Simulation summary

At the rev-vdW-DF2 level, rhombohedral Bi2 S2 Se1 (space group R-3m) shows a lowest optical phonon frequency at Γ (imaginary shown as negative) of 45.51 cm-1.
At the PBEsol level, Al5BN6 (space group P31m) shows a lowest optical phonon frequency at Γ (imaginary shown as negative) of 252.4 cm-1, a directionally averaged lattice thermal conductivity κ_L at 300 K of 119.4 W/(m K), an in-plane (⊥ c) lattice thermal conductivity at 300 K of 115.5 W/(m K), a lattice contribution to the c-axis thermal conductivity at 300 K of 127.4 W/(m K) and an isotropic average of the lattice thermal conductivity tensor at 300 K in the absence of isotopic disorder of 120.0 W/(m K).